Sb incorporated on the Ge sublattice (next to 4 Si) in Si₅Ge₄Sn (R3m) (doped with 25% antimony) was studied in r2SCAN+rVV10, where its D(E) averaged from about 0.4 eV below to about 0.4 eV above EF equals 0.332 states/eV per atom.